Relaxed structures from a DFT study of MoF5 adsorbed on Si-terminated tetragonal MoSi2(112) precovered with 6.5 Cl per nm²

They can include metastable forms and reference structures, such as a clean host or a free molecule. Learned potentials proposed many of the starting structures, and made any amorphous part.

A slab (Cl8F5Mo25Si60, net moment 1.9 μB), relaxed in rev-vdW-DF2 with the first 48 atoms held:
98
Lattice="12.8556 0 0 -3.222 9.6417 0 0 0 27.5" pbc="T T F"
Si 3.178 3.18 6
Si 9.606 3.18 6
Si -0.039 6.394 6
Si 6.389 6.394 6
Si 3.172 9.608 6
Si 9.6 9.608 6
Si 5.609 2.397 6.673
Si 12.036 2.397 6.673
Si 2.392 5.611 6.673
Si 8.82 5.611 6.673
Si -0.825 8.825 6.673
Si 5.603 8.825 6.673
Mo 1.581 1.583 7.321
Mo 8.009 1.583 7.321
Mo 4.793 4.797 7.321
Mo 11.22 4.797 7.321
Mo 1.576 8.011 7.321
Mo 8.004 8.011 7.321
Si 3.982 0.769 7.968
Si 10.41 0.769 7.968
Si 0.765 3.983 7.968
Si 7.193 3.983 7.968
Si 3.977 7.197 7.968
Si 10.404 7.197 7.968
Si 3.196 3.199 8.641
Si 9.624 3.199 8.641
Si -0.02 6.413 8.641
Si 6.407 6.413 8.641
Si 3.191 9.627 8.641
Si 9.619 9.627 8.641
Mo 5.597 2.385 9.289
Mo 12.024 2.385 9.289
Mo 2.38 5.599 9.289
Mo 8.808 5.599 9.289
Mo -0.836 8.813 9.289
Mo 5.591 8.813 9.289
Si 1.57 1.571 9.937
Si 7.997 1.571 9.937
Si 4.781 4.785 9.937
Si 11.209 4.785 9.937
Si 1.564 7.999 9.937
Si 7.992 7.999 9.937
Si 4 0.787 10.609
Si 10.428 0.787 10.609
Si 0.784 4.001 10.609
Si 7.212 4.001 10.609
Si 3.995 7.215 10.609
Si 10.423 7.215 10.609
Mo 9.606 3.195 11.24
Mo 3.199 3.175 11.252
Mo -0.035 6.402 11.252
Mo 6.412 6.389 11.266
Mo 3.178 9.625 11.253
Mo 9.608 9.612 11.261
Si 5.592 2.397 11.847
Si -0.821 8.815 11.834
Si 2.386 5.62 11.876
Si 8.77 5.652 11.875
Si 5.6 8.815 11.88
Si 12.004 2.389 12.04
Si 8.059 1.596 12.516
Si -1.454 4.773 12.588
Si 1.588 1.621 12.661
Si 4.795 4.761 12.696
Si 1.573 7.963 12.743
Si 8.02 8.001 12.755
Mo 4.01 7.219 13.092
Mo 4.007 0.793 13.202
Mo 10.38 0.784 13.204
Mo 7.241 3.938 13.213
Mo 0.885 4.051 13.186
Mo -2.396 7.247 13.196
Si 3.225 3.116 13.818
Si 6.306 6.554 13.829
Si -3.111 9.581 13.757
Si 9.55 4.864 13.992
Si 3.104 9.339 14.137
Si 0.05 6.307 14.159
Si 6.025 2.044 14.294
Si -0.619 8.7 14.328
Si 9.201 2.609 14.507
Si 2.833 5.445 14.483
Si 5.652 8.839 14.54
Si 11.768 1.359 15.148
Cl -0.014 3.208 15.433
Cl 6.628 5.137 15.45
Cl 9.607 6.484 15.507
F 2.448 9.064 15.722
Mo 3.953 0.892 16.046
F 5.609 2.21 16.017
F -0.866 9.09 16.006
Cl -0.069 6.255 16.304
F 2.664 2.152 16.542
Cl 3.146 5.376 16.539
Cl 8.795 2.538 16.57
Cl 5.589 8.562 16.608
Cl 11.825 0.668 17.081
F 4.363 0.101 17.693

A slab (Cl8F5Mo25Si60, net moment 1 μB), relaxed in rev-vdW-DF2 with the first 48 atoms held:
98
Lattice="12.8556 0 0 -3.222 9.6417 0 0 0 27.5" pbc="T T F"
Si 3.178 3.18 6
Si 9.606 3.18 6
Si -0.039 6.394 6
Si 6.389 6.394 6
Si 3.172 9.608 6
Si 9.6 9.608 6
Si 5.609 2.397 6.673
Si 12.036 2.397 6.673
Si 2.392 5.611 6.673
Si 8.82 5.611 6.673
Si -0.825 8.825 6.673
Si 5.603 8.825 6.673
Mo 1.581 1.583 7.321
Mo 8.009 1.583 7.321
Mo 4.793 4.797 7.321
Mo 11.22 4.797 7.321
Mo 1.576 8.011 7.321
Mo 8.004 8.011 7.321
Si 3.982 0.769 7.968
Si 10.41 0.769 7.968
Si 0.765 3.983 7.968
Si 7.193 3.983 7.968
Si 3.977 7.197 7.968
Si 10.404 7.197 7.968
Si 3.196 3.199 8.641
Si 9.624 3.199 8.641
Si -0.02 6.413 8.641
Si 6.407 6.413 8.641
Si 3.191 9.627 8.641
Si 9.619 9.627 8.641
Mo 5.597 2.385 9.289
Mo 12.024 2.385 9.289
Mo 2.38 5.599 9.289
Mo 8.808 5.599 9.289
Mo -0.836 8.813 9.289
Mo 5.591 8.813 9.289
Si 1.57 1.571 9.937
Si 7.997 1.571 9.937
Si 4.781 4.785 9.937
Si 11.209 4.785 9.937
Si 1.564 7.999 9.937
Si 7.992 7.999 9.937
Si 4 0.787 10.609
Si 10.428 0.787 10.609
Si 0.784 4.001 10.609
Si 7.212 4.001 10.609
Si 3.995 7.215 10.609
Si 10.423 7.215 10.609
Mo -0.025 6.415 11.249
Mo 6.391 6.403 11.221
Mo 3.198 3.19 11.256
Mo 9.618 3.18 11.269
Mo 3.188 9.619 11.252
Mo 9.608 9.622 11.256
Si 5.615 2.384 11.862
Si 12.034 2.405 11.864
Si 2.398 5.609 11.868
Si -0.802 8.821 11.869
Si 5.545 8.865 11.87
Si 8.791 5.602 12.025
Si 4.806 4.804 12.607
Si 8.106 7.954 12.599
Si -1.609 4.836 12.686
Si 1.59 8.01 12.745
Si 1.611 1.584 12.751
Si 8.017 1.556 12.776
Mo 4.017 0.788 13.14
Mo 0.799 4.002 13.109
Mo 10.472 0.801 13.207
Mo 7.187 3.997 13.174
Mo 3.992 7.193 13.151
Mo -2.358 7.266 13.167
Si 9.796 3.139 13.786
Si 3.193 3.166 13.847
Si -0.005 6.367 13.822
Si -3.191 9.595 13.797
Si 3.179 9.494 13.932
Si 6.215 8.14 14.046
Si 5.833 2.245 14.41
Si -0.47 2.273 14.468
Si 2.387 5.63 14.487
Si 5.978 5.841 14.472
Si -0.701 8.862 14.489
Si 8.54 4.601 15.126
Cl 9.602 6.476 15.436
Cl 6.548 9.634 15.614
F 5.891 2.329 16.108
Cl -0.58 2.32 16.546
Cl 5.62 5.741 16.532
Cl 2.184 5.451 16.556
Cl -0.99 8.755 16.554
Cl 2.486 8.903 16.759
Cl 8.587 3.938 17.064
F 3.876 1.559 17.45
Mo 5.588 1.222 18.035
F 7.426 1.284 17.969
F 5.605 2.868 18.954
F 5.25 0.309 19.595

A slab (Cl8F5Mo25Si60, net moment 1.6 μB), relaxed in rev-vdW-DF2 with the first 48 atoms held:
98
Lattice="12.8556 0 0 -3.222 9.6417 0 0 0 27.5" pbc="T T F"
Si 3.178 3.18 6
Si 9.606 3.18 6
Si -0.039 6.394 6
Si 6.389 6.394 6
Si 3.172 9.608 6
Si 9.6 9.608 6
Si 5.609 2.397 6.673
Si 12.036 2.397 6.673
Si 2.392 5.611 6.673
Si 8.82 5.611 6.673
Si -0.825 8.825 6.673
Si 5.603 8.825 6.673
Mo 1.581 1.583 7.321
Mo 8.009 1.583 7.321
Mo 4.793 4.797 7.321
Mo 11.22 4.797 7.321
Mo 1.576 8.011 7.321
Mo 8.004 8.011 7.321
Si 3.982 0.769 7.968
Si 10.41 0.769 7.968
Si 0.765 3.983 7.968
Si 7.193 3.983 7.968
Si 3.977 7.197 7.968
Si 10.404 7.197 7.968
Si 3.196 3.199 8.641
Si 9.624 3.199 8.641
Si -0.02 6.413 8.641
Si 6.407 6.413 8.641
Si 3.191 9.627 8.641
Si 9.619 9.627 8.641
Mo 5.597 2.385 9.289
Mo 12.024 2.385 9.289
Mo 2.38 5.599 9.289
Mo 8.808 5.599 9.289
Mo -0.836 8.813 9.289
Mo 5.591 8.813 9.289
Si 1.57 1.571 9.937
Si 7.997 1.571 9.937
Si 4.781 4.785 9.937
Si 11.209 4.785 9.937
Si 1.564 7.999 9.937
Si 7.992 7.999 9.937
Si 4 0.787 10.609
Si 10.428 0.787 10.609
Si 0.784 4.001 10.609
Si 7.212 4.001 10.609
Si 3.995 7.215 10.609
Si 10.423 7.215 10.609
Mo 9.6 3.196 11.237
Mo 3.194 3.195 11.251
Mo -0.028 6.402 11.262
Mo 6.407 6.391 11.279
Mo 3.192 9.626 11.256
Mo 9.611 9.611 11.282
Si 5.612 2.401 11.838
Si 2.41 5.598 11.859
Si 8.755 5.664 11.889
Si -0.831 8.828 11.851
Si 5.622 8.816 11.879
Si 12.003 2.37 12.042
Si -1.473 4.731 12.548
Si 8.022 1.609 12.572
Si 1.607 1.62 12.676
Si 4.79 4.779 12.707
Si 1.597 8.011 12.715
Si 8.032 8.012 12.811
Mo 4.016 0.78 13.112
Mo 3.98 7.215 13.102
Mo 10.373 0.794 13.206
Mo 7.214 3.937 13.23
Mo 0.876 4.043 13.185
Mo -2.375 7.233 13.203
Si 3.232 3.148 13.826
Si 0.052 6.377 13.814
Si 6.277 6.622 13.843
Si -3.064 9.562 13.807
Si 3.188 9.574 13.834
Si 9.567 4.844 13.98
Si 5.634 2.284 14.394
Si -0.467 8.693 14.413
Si 9.16 2.604 14.525
Si 2.574 5.62 14.475
Si 5.539 8.927 14.549
Si 11.761 1.365 15.15
Cl -0.022 3.242 15.46
Cl 6.701 5.224 15.452
Cl 9.848 6.364 15.587
F 5.491 2.26 16.073
Cl 8.752 2.542 16.582
Cl 2.54 5.612 16.56
Cl 5.486 8.607 16.61
Cl -0.605 8.757 16.58
F 2.952 2.147 16.917
F 2.314 9.434 17.046
Cl 11.786 0.69 17.093
Mo 4.256 1.015 17.615
F 5.244 2.173 18.686
F 3.471 0.252 19.116

A slab (Cl8F5Mo25Si60, net moment 1.8 μB), relaxed in rev-vdW-DF2 with the first 48 atoms held:
98
Lattice="12.8556 0 0 -3.222 9.6417 0 0 0 27.5" pbc="T T F"
Si 3.178 3.18 6
Si 9.606 3.18 6
Si -0.039 6.394 6
Si 6.389 6.394 6
Si 3.172 9.608 6
Si 9.6 9.608 6
Si 5.609 2.397 6.673
Si 12.036 2.397 6.673
Si 2.392 5.611 6.673
Si 8.82 5.611 6.673
Si -0.825 8.825 6.673
Si 5.603 8.825 6.673
Mo 1.581 1.583 7.321
Mo 8.009 1.583 7.321
Mo 4.793 4.797 7.321
Mo 11.22 4.797 7.321
Mo 1.576 8.011 7.321
Mo 8.004 8.011 7.321
Si 3.982 0.769 7.968
Si 10.41 0.769 7.968
Si 0.765 3.983 7.968
Si 7.193 3.983 7.968
Si 3.977 7.197 7.968
Si 10.404 7.197 7.968
Si 3.196 3.199 8.641
Si 9.624 3.199 8.641
Si -0.02 6.413 8.641
Si 6.407 6.413 8.641
Si 3.191 9.627 8.641
Si 9.619 9.627 8.641
Mo 5.597 2.385 9.289
Mo 12.024 2.385 9.289
Mo 2.38 5.599 9.289
Mo 8.808 5.599 9.289
Mo -0.836 8.813 9.289
Mo 5.591 8.813 9.289
Si 1.57 1.571 9.937
Si 7.997 1.571 9.937
Si 4.781 4.785 9.937
Si 11.209 4.785 9.937
Si 1.564 7.999 9.937
Si 7.992 7.999 9.937
Si 4 0.787 10.609
Si 10.428 0.787 10.609
Si 0.784 4.001 10.609
Si 7.212 4.001 10.609
Si 3.995 7.215 10.609
Si 10.423 7.215 10.609
Mo 6.398 6.407 11.244
Mo 9.635 3.189 11.277
Mo -0.034 6.421 11.26
Mo 3.188 9.612 11.263
Mo 9.624 9.609 11.322
Mo 3.201 3.2 11.355
Si 5.601 8.822 11.85
Si 5.593 2.392 11.911
Si 2.41 5.594 11.891
Si 8.801 5.611 11.868
Si -0.876 8.83 11.912
Si 12.022 2.387 11.986
Si 1.688 8.027 12.482
Si 1.641 1.542 12.561
Si 4.825 4.848 12.606
Si 11.231 4.803 12.552
Si 8.039 7.978 12.606
Si 7.992 1.55 12.74
Mo 10.397 0.722 13.133
Mo 7.203 4 13.096
Mo 4.04 0.794 13.218
Mo 0.793 4.067 13.172
Mo 4.008 7.243 13.224
Mo 10.445 7.145 13.276
Si 9.502 3.353 13.793
Si 3.222 9.562 13.847
Si 12.676 0.219 13.893
Si 3.038 3.035 13.977
Si -0.074 7.96 14.04
Si 6.238 6.104 14.139
Si 1.873 6.178 14.304
Si 6.067 8.491 14.315
Si 6.133 2.201 14.527
Si 8.732 5.61 14.499
Si -0.677 5.617 14.6
Si 0.472 2.313 14.774
Cl 10.187 2.084 15.401
Cl 9.88 8.406 15.466
Cl 0.144 9.527 15.572
F 5.662 5.888 15.745
Cl 3.674 3.709 15.867
F 2.1 6.279 16.023
Mo 3.959 7.375 16.04
F 5.729 8.563 16.058
Cl 6.515 2.135 16.574
Cl 8.633 5.504 16.583
F 2.862 8.77 16.631
Cl -0.855 5.413 16.656
Cl 0.685 2.062 16.815
F 4.208 6.445 17.652

A slab (Cl8F5Mo25Si60, net moment 0.9 μB), relaxed in rev-vdW-DF2 with the first 48 atoms held:
98
Lattice="12.8556 0 0 -3.222 9.6417 0 0 0 27.5" pbc="T T F"
Si 3.178 3.18 6
Si 9.606 3.18 6
Si -0.039 6.394 6
Si 6.389 6.394 6
Si 3.172 9.608 6
Si 9.6 9.608 6
Si 5.609 2.397 6.673
Si 12.036 2.397 6.673
Si 2.392 5.611 6.673
Si 8.82 5.611 6.673
Si -0.825 8.825 6.673
Si 5.603 8.825 6.673
Mo 1.581 1.583 7.321
Mo 8.009 1.583 7.321
Mo 4.793 4.797 7.321
Mo 11.22 4.797 7.321
Mo 1.576 8.011 7.321
Mo 8.004 8.011 7.321
Si 3.982 0.769 7.968
Si 10.41 0.769 7.968
Si 0.765 3.983 7.968
Si 7.193 3.983 7.968
Si 3.977 7.197 7.968
Si 10.404 7.197 7.968
Si 3.196 3.199 8.641
Si 9.624 3.199 8.641
Si -0.02 6.413 8.641
Si 6.407 6.413 8.641
Si 3.191 9.627 8.641
Si 9.619 9.627 8.641
Mo 5.597 2.385 9.289
Mo 12.024 2.385 9.289
Mo 2.38 5.599 9.289
Mo 8.808 5.599 9.289
Mo -0.836 8.813 9.289
Mo 5.591 8.813 9.289
Si 1.57 1.571 9.937
Si 7.997 1.571 9.937
Si 4.781 4.785 9.937
Si 11.209 4.785 9.937
Si 1.564 7.999 9.937
Si 7.992 7.999 9.937
Si 4 0.787 10.609
Si 10.428 0.787 10.609
Si 0.784 4.001 10.609
Si 7.212 4.001 10.609
Si 3.995 7.215 10.609
Si 10.423 7.215 10.609
Mo 3.191 3.194 11.236
Mo 9.609 3.188 11.225
Mo 6.409 6.405 11.249
Mo -0.028 6.409 11.277
Mo 3.189 9.621 11.251
Mo 9.609 9.611 11.268
Si 5.618 2.396 11.86
Si 2.406 5.607 11.869
Si 8.764 5.654 11.866
Si -0.828 8.836 11.854
Si 5.618 8.808 11.882
Si 11.999 2.387 12.043
Si 8.023 1.589 12.601
Si -1.518 4.746 12.609
Si 1.599 1.618 12.669
Si 4.804 4.78 12.746
Si 1.622 8.009 12.743
Si 8.003 7.988 12.784
Mo 4.02 0.796 13.114
Mo 4.017 7.21 13.111
Mo 10.389 0.778 13.196
Mo 0.871 4.049 13.188
Mo 7.21 3.977 13.151
Mo -2.393 7.237 13.201
Si 3.22 3.117 13.796
Si -3.095 9.567 13.779
Si 3.191 9.582 13.845
Si 6.404 6.314 13.878
Si 0.05 6.377 13.855
Si 9.444 4.931 14.034
Si -0.505 8.709 14.397
Si 5.647 2.403 14.479
Si 9.193 2.643 14.476
Si 2.735 5.5 14.479
Si 5.698 8.717 14.508
Si 11.747 1.378 15.148
Cl -0.01 3.234 15.469
Cl 9.767 6.424 15.61
Cl 5.432 2.368 16.547
Cl 8.871 2.6 16.546
Cl 2.973 5.21 16.527
F 1.955 8.317 16.46
Cl -1.017 9.08 16.546
Cl 5.545 8.55 16.579
F 0.185 6.468 17.038
Cl 11.765 0.686 17.08
Mo 0.809 7.975 17.945
F 4.295 0.053 18.544
F 2.165 7.184 18.923
F -0.442 7.621 19.294

A slab (Cl8F5Mo25Si60, net moment 1.1 μB), relaxed in rev-vdW-DF2 with the first 48 atoms held:
98
Lattice="12.8556 0 0 -3.222 9.6417 0 0 0 30" pbc="T T F"
Si 3.178 3.18 6
Si 9.606 3.18 6
Si -0.039 6.394 6
Si 6.389 6.394 6
Si 3.172 9.608 6
Si 9.6 9.608 6
Si 5.609 2.397 6.673
Si 12.036 2.397 6.673
Si 2.392 5.611 6.673
Si 8.82 5.611 6.673
Si -0.825 8.825 6.673
Si 5.603 8.825 6.673
Mo 1.581 1.583 7.321
Mo 8.009 1.583 7.321
Mo 4.793 4.797 7.321
Mo 11.22 4.797 7.321
Mo 1.576 8.011 7.321
Mo 8.004 8.011 7.321
Si 3.982 0.769 7.968
Si 10.41 0.769 7.968
Si 0.765 3.983 7.968
Si 7.193 3.983 7.968
Si 3.977 7.197 7.968
Si 10.404 7.197 7.968
Si 3.196 3.199 8.641
Si 9.624 3.199 8.641
Si -0.02 6.413 8.641
Si 6.407 6.413 8.641
Si 3.191 9.627 8.641
Si 9.619 9.627 8.641
Mo 5.597 2.385 9.289
Mo 12.024 2.385 9.289
Mo 2.38 5.599 9.289
Mo 8.808 5.599 9.289
Mo -0.836 8.813 9.289
Mo 5.591 8.813 9.289
Si 1.57 1.571 9.937
Si 7.997 1.571 9.937
Si 4.781 4.785 9.937
Si 11.209 4.785 9.937
Si 1.564 7.999 9.937
Si 7.992 7.999 9.937
Si 4 0.787 10.609
Si 10.428 0.787 10.609
Si 0.784 4.001 10.609
Si 7.212 4.001 10.609
Si 3.995 7.215 10.609
Si 10.423 7.215 10.609
Mo 3.191 3.2 11.247
Mo 9.608 3.188 11.223
Mo -0.031 6.407 11.26
Mo 6.408 6.406 11.25
Mo 3.191 9.622 11.254
Mo 9.611 9.608 11.273
Si 5.619 2.395 11.864
Si 2.409 5.607 11.863
Si 8.764 5.657 11.868
Si -0.824 8.833 11.866
Si 5.619 8.809 11.881
Si 12 2.382 12.042
Si 8.024 1.594 12.61
Si -1.527 4.74 12.597
Si 1.606 1.621 12.678
Si 4.8 4.789 12.749
Si 1.607 8.012 12.756
Si 8.008 7.993 12.787
Mo 4.019 0.794 13.115
Mo 4.009 7.212 13.115
Mo 10.392 0.778 13.197
Mo 0.862 4.05 13.179
Mo 7.209 3.983 13.15
Mo -2.383 7.231 13.205
Si 3.204 3.15 13.817
Si 0.033 6.38 13.808
Si -3.066 9.564 13.789
Si 3.189 9.606 13.838
Si 6.397 6.32 13.875
Si 9.442 4.933 14.039
Si 5.586 2.472 14.48
Si 9.2 2.645 14.477
Si 2.563 5.632 14.474
Si -0.472 8.701 14.468
Si 5.684 8.733 14.502
Si 11.762 1.37 15.146
Cl -0.028 3.244 15.462
Cl 9.788 6.418 15.615
Cl -0.582 8.752 16.548
Cl 5.406 2.439 16.56
Cl 8.883 2.6 16.55
Cl 2.501 5.591 16.559
Cl 5.537 8.567 16.58
Cl 11.823 0.659 17.074
F -1.022 4.405 18.608
F 9.651 3.702 19.878
F -0.374 2.322 20.075
Mo 11.416 3.784 20.352
F -0.744 5.313 21.067
F 10.99 3.153 22.077

A slab (Cl8F5Mo25Si60, net moment 1.1 μB), relaxed in rev-vdW-DF2 with the first 48 atoms held:
98
Lattice="12.8556 0 0 -3.222 9.6417 0 0 0 30" pbc="T T F"
Si 3.178 3.18 6
Si 9.606 3.18 6
Si -0.039 6.394 6
Si 6.389 6.394 6
Si 3.172 9.608 6
Si 9.6 9.608 6
Si 5.609 2.397 6.673
Si 12.036 2.397 6.673
Si 2.392 5.611 6.673
Si 8.82 5.611 6.673
Si -0.825 8.825 6.673
Si 5.603 8.825 6.673
Mo 1.581 1.583 7.321
Mo 8.009 1.583 7.321
Mo 4.793 4.797 7.321
Mo 11.22 4.797 7.321
Mo 1.576 8.011 7.321
Mo 8.004 8.011 7.321
Si 3.982 0.769 7.968
Si 10.41 0.769 7.968
Si 0.765 3.983 7.968
Si 7.193 3.983 7.968
Si 3.977 7.197 7.968
Si 10.404 7.197 7.968
Si 3.196 3.199 8.641
Si 9.624 3.199 8.641
Si -0.02 6.413 8.641
Si 6.407 6.413 8.641
Si 3.191 9.627 8.641
Si 9.619 9.627 8.641
Mo 5.597 2.385 9.289
Mo 12.024 2.385 9.289
Mo 2.38 5.599 9.289
Mo 8.808 5.599 9.289
Mo -0.836 8.813 9.289
Mo 5.591 8.813 9.289
Si 1.57 1.571 9.937
Si 7.997 1.571 9.937
Si 4.781 4.785 9.937
Si 11.209 4.785 9.937
Si 1.564 7.999 9.937
Si 7.992 7.999 9.937
Si 4 0.787 10.609
Si 10.428 0.787 10.609
Si 0.784 4.001 10.609
Si 7.212 4.001 10.609
Si 3.995 7.215 10.609
Si 10.423 7.215 10.609
Mo 3.19 3.2 11.247
Mo 9.609 3.188 11.224
Mo -0.031 6.407 11.261
Mo 6.407 6.407 11.252
Mo 3.189 9.621 11.253
Mo 9.611 9.608 11.272
Si 5.62 2.394 11.863
Si 2.409 5.608 11.862
Si 8.764 5.657 11.867
Si -0.825 8.834 11.867
Si 5.619 8.81 11.881
Si 11.999 2.383 12.042
Si 8.022 1.593 12.615
Si -1.528 4.74 12.598
Si 1.605 1.622 12.677
Si 4.801 4.791 12.747
Si 1.607 8.013 12.751
Si 8.006 7.992 12.781
Mo 4.018 0.795 13.116
Mo 4.007 7.215 13.114
Mo 10.393 0.777 13.197
Mo 7.208 3.983 13.15
Mo 0.863 4.052 13.18
Mo -2.386 7.229 13.204
Si 3.207 3.152 13.815
Si 0.032 6.38 13.81
Si -3.069 9.562 13.786
Si 3.19 9.608 13.833
Si 6.392 6.319 13.879
Si 9.438 4.938 14.04
Si 5.587 2.473 14.477
Si 9.204 2.648 14.473
Si 2.566 5.637 14.473
Si -0.475 8.703 14.471
Si 5.686 8.731 14.502
Si 11.755 1.357 15.15
Cl -0.027 3.235 15.461
Cl 9.775 6.423 15.616
Cl 8.89 2.601 16.548
Cl 5.407 2.443 16.555
Cl 2.502 5.595 16.556
Cl 5.522 8.585 16.579
Cl -0.601 8.757 16.552
Cl 11.83 0.64 17.07
F -2.499 8.72 19.497
F 1.864 1.337 20.193
F -0.219 8.069 20.626
Mo -1.491 9.333 20.98
F -2.897 8.964 22.084
F 2.739 0.306 22.451

A slab (Cl8Mo24Si60), relaxed in rev-vdW-DF2 with the first 48 atoms held:
92
Lattice="12.8556 0 0 -3.222 9.6417 0 0 0 27.5" pbc="T T F"
Si 3.178 3.18 6
Si 9.606 3.18 6
Si -0.039 6.394 6
Si 6.389 6.394 6
Si 3.172 9.608 6
Si 9.6 9.608 6
Si 5.609 2.397 6.673
Si 12.036 2.397 6.673
Si 2.392 5.611 6.673
Si 8.82 5.611 6.673
Si -0.825 8.825 6.673
Si 5.603 8.825 6.673
Mo 1.581 1.583 7.321
Mo 8.009 1.583 7.321
Mo 4.793 4.797 7.321
Mo 11.22 4.797 7.321
Mo 1.576 8.011 7.321
Mo 8.004 8.011 7.321
Si 3.982 0.769 7.968
Si 10.41 0.769 7.968
Si 0.765 3.983 7.968
Si 7.193 3.983 7.968
Si 3.977 7.197 7.968
Si 10.404 7.197 7.968
Si 3.196 3.199 8.641
Si 9.624 3.199 8.641
Si -0.02 6.413 8.641
Si 6.407 6.413 8.641
Si 3.191 9.627 8.641
Si 9.619 9.627 8.641
Mo 5.597 2.385 9.289
Mo 12.024 2.385 9.289
Mo 2.38 5.599 9.289
Mo 8.808 5.599 9.289
Mo -0.836 8.813 9.289
Mo 5.591 8.813 9.289
Si 1.57 1.571 9.937
Si 7.997 1.571 9.937
Si 4.781 4.785 9.937
Si 11.209 4.785 9.937
Si 1.564 7.999 9.937
Si 7.992 7.999 9.937
Si 4 0.787 10.609
Si 10.428 0.787 10.609
Si 0.784 4.001 10.609
Si 7.212 4.001 10.609
Si 3.995 7.215 10.609
Si 10.423 7.215 10.609
Mo 9.601 3.196 11.239
Mo 3.193 3.191 11.254
Mo -0.029 6.404 11.261
Mo 6.407 6.392 11.282
Mo 3.187 9.627 11.255
Mo 9.614 9.609 11.284
Si 5.614 2.406 11.825
Si 2.406 5.601 11.856
Si 8.757 5.66 11.884
Si -0.831 8.826 11.855
Si 5.622 8.817 11.876
Si 12.009 2.367 12.039
Si -1.473 4.728 12.541
Si 8.03 1.609 12.573
Si 1.609 1.617 12.687
Si 4.795 4.79 12.702
Si 1.589 8.01 12.727
Si 8.034 8.01 12.803
Mo 4.014 0.777 13.142
Mo 3.976 7.218 13.103
Mo 10.377 0.794 13.205
Mo 7.227 3.948 13.228
Mo 0.874 4.041 13.184
Mo -2.379 7.224 13.198
Si 3.237 3.18 13.826
Si 0.049 6.37 13.81
Si 6.274 6.649 13.849
Si -3.063 9.555 13.808
Si 3.211 9.56 13.83
Si 9.571 4.861 13.99
Si 5.656 2.268 14.273
Si -0.489 8.658 14.445
Si 9.192 2.623 14.509
Si 2.572 5.621 14.47
Si 5.546 8.939 14.551
Si 11.758 1.354 15.15
Cl -0.022 3.234 15.461
Cl 6.706 5.251 15.454
Cl 9.864 6.361 15.599
Cl -0.566 8.773 16.529
Cl 8.725 2.554 16.564
Cl 2.527 5.603 16.563
Cl 5.43 8.631 16.62
Cl 11.763 0.687 17.097
